DFT results

## (110)-oriented AgScZn2 surface (space group Fm-3m), 18.0 Å film
HSE12s results
electronic density of states near the Fermi level (within about 0.2 eV): 0.302 states/eV per atom

## (001)-oriented MgRh2Si surface (space group Cmcm), 17.5 Å film
r2SCAN+rVV10 results
electronic density of states near the Fermi level (within about 0.2 eV): 0.435 states/eV per atom